First-principles data

compound, symmetry, case, functional, remark, net unpaired spin inside the atomic Voronoi polyhedron [electrons]
diamond cubic Si, Fd-3m, "Ge on Si's site next to a vacancy of Si, charge -1, spin 3/2, about C3v symmetry, nucleus: Ge with 3 Si at 2.44 Å, part of the defect, 3.43 Å from the atom with the most spin", r²SCAN on HSE06 geometries, the ground state is unsure, 0.280
4H-CSi, -, "H-Mg pair (H_i–Mg_Si), 4H polytype, charge 0, spin 1/2, on the quasi-cubic site of Si, about C1 symmetry, nucleus: C with 3 Si at 1.85 to 1.87 Å and 1 Mg at 2.07 Å, with the most spin", r²SCAN on HSE06 geometries, -, 0.407